Calculated properties

Within r2SCAN+rVV10//rev-vdW-DF2, the reaction CH2CH* → CH2* + CH* on Ni/Si-terminated NiSi(010) (axes b < a < c) (remark: the same calculation in rev-vdW-DF2 missed its lab check; the surface itself rearranges; the barrier may be too low, as DFT didn't follow the whole path) is found to have an activation barrier relative to the adsorbed reactant of 1.41 eV.

the reaction cyclo[C(CCH2)CHCHCHCH]* → cyclo[C(C)CHCHCHCH]* + CH2* on Ni-terminated δ-Ni2Si(100) (axes b < a < c) was studied in optB88-vdW//rev-vdW-DF2 (remark: the same calculation in rev-vdW-DF2 missed its lab check), where its activation barrier relative to the adsorbed reactant equals 1.33 eV and its transition-state energy relative to the gas-phase reactant equals -1.47 eV.

Within rev-vdW-DF2, the reaction MoH2Cp2* → MoH2(cyclo[CCHCHCHCH])(Cp)* + H* on Mo(110) precovered with 1.7 (Cp) per nm² (1.75 nm² cell) (remark: this method missed its lab check on clean surfaces' barriers) is found to have an activation barrier relative to the adsorbed reactant of 0.95 eV and a transition-state energy relative to the gas-phase reactant of -3.21 eV.

Within RPBE//rev-vdW-DF2, SiF2* dissociation into SiF* and F* on the Si-terminated C49-TiSi2(021) surface (a < c < b) is found to have an activation barrier relative to the adsorbed reactant of 0.85 eV and a transition-state energy relative to the gas-phase reactant of -0.67 eV.